{"formula": "regular Si-Si bond with added H near the interface of SiO2 on Si(001)", "case": "d_int = 0.2 Å (in a-SiO₂, from interface #2)", "xc": "r²SCAN", "remark": "one site in one model; the passivant doesn't stay bonded at the defect; the defect moves or rebonds away from this site; not checked against measurements", "binding energy Eb (> 0 if bound) with respect to the H interstitial 7.1 Å deep in Si, for EF at the Si VBM [eV]": 0.53, "binding energy relative to interstitial H at a depth of 7.1 Å in the Si (positive if bound) with the Fermi level at Si midgap [eV]": 0.53}